Computed values

monoclinic As3Ga6NPSb (Cm, #8) by GGA-PBE -> average volume per atom 21.8 Å^3/atom
tetragonal O2Zr (P42/nmc, #137), under biaxial strain of +2% in the (001) plane, other dimensions fixed by GGA-PBE -> computed band gap 3.69 eV; vs observed: unstrained O2Zr (tetragonal, P42/nmc): band gap 5.8 eV
tetragonal O12Pb4RuTa2Ti (I4/mmm, #139) by r²SCAN -> DOS within ~0.4 eV of EF 0.053 states/eV per atom
rhombohedral ordered In0.2Al0.8P (R3m, #160) by SCAN -> computed band gap 1.40 eV
CaNa2ZrS4 (Pc) by GGA-PBE -> computed band gap 1.79 eV
merenskyite (PdTe2), pressurized to 3 GPa by r²SCAN -> length of lattice vector a 4.029 angstrom, c lattice constant 5.088 angstrom, density ρ 8.393 g cm⁻³, average nearest-neighbor distance 2.702 angstrom, shortest center-to-vertex distance in the Te coordination polyhedron 2.702 angstrom, largest Te–ligand distance in the first coordination shell 2.702 angstrom; vs observed: PdTe2 (Cd(OH)2 (C6) type, P-3m1) at ambient pressure: density 8.33 g/cm³ (single crystal, pycnometry); PdTe2 (Cd(OH)2 type, P-3m1) at ambient pressure: a = 4.037, c = 5.126 Å (293 K, X-ray powder diffraction)
trigonal Ga2InP3 (P3m1, #156) by GW (G0W0@PBE) -> computed minimum direct band gap 1.657 eV
rhombohedral ordered Hf0.25Zr0.75O2 (R-3m, #166) by SevenNet-0 (machine-learned potential) (remark: without LO-TO splitting) -> highest Γ-point phonon frequency 600 1/cm